First-principles data

Crystal  Space group  System  Functional  Remark  Result
solid BNH3F3  -  molecular crystal, space group Pbca, 8 formula units per primitive cell  PBE0-D4//rev-vdW-DF2  the same calculation in rev-vdW-DF2 missed its lab check on differences between like compounds; melting and decomposition are ignored; the molecule's bonding changes as it leaves the crystal  log10(p_vap/Pa) at 25 °C -5.2; log10(p_vap/Pa) at 175 °C 1.3; log10(p_vap/Pa) at 225 °C 2.6; log10(p_vap/Pa) at 275 °C 3.7; sublimation temperature T_sub at a vapour pressure of 1 mmHg 477 K
BN  F-43m  Be on B's site next to C on N's site, charge -1, C3v symmetry  RPBE at r²SCAN's lattice  -  ⟨d(C–B)⟩ over 3 B neighbors of the defect C 1.542 Å; ⟨d(Be–N)⟩ over 3 N neighbors of the defect Be 1.625 Å
(0001) face of bare ruthenium  -  ordered monolayer of the amine C18H39N (R-NH2 → RNH2*, R = octadecyl)  r²SCAN+rVV10 on rev-vdW-DF2 geometries  this kind of calculation missed its lab check  surface coverage that minimizes the energy per molecule (out of 3.97, 4.54 and 5.29) 3.97 molecules/nm²
aqueous H2O2 oxidation, with HF participating, of the Si–Ge bond in a cluster mimicking SiGe (Si(GeH3)3-GeH3)  -  3 further explicit waters, etchant at 1 mol/L, its parts already together, one-step oxidation  r²SCAN-D4/SMD//B3LYP-D4  this method missed its lab check  G_rel of the reactant complex (RC) at 25 °C, with the infinitely separated reactants set to zero 26.0 kJ mol⁻¹; Gibbs free energy of activation from the separated reactants, Si–O and Ge–O forming, Si–Ge and O–O breaking, 4 H transferred, T = 25 °C 100.1 kJ mol⁻¹; ΔG(separated reactants → product complex) at 25 °C -379.4 kJ mol⁻¹